| formula | symmetry | case | method | remark | result |
|---|---|---|---|---|---|
| tetragonal CdSiN$_{2}$(110) | I$\bar{4}$2d, No. 122 | 10.1 Å film | HISS+SOC | - | calculated band gap 3.3 eV |
| monoclinic La$_{2}$BiSbO$_{8}$ | C2, No. 5 | - | rSCAN | doubtful: it includes the strain energy of another functional's geometry | formation energy -2.4 eV/atom |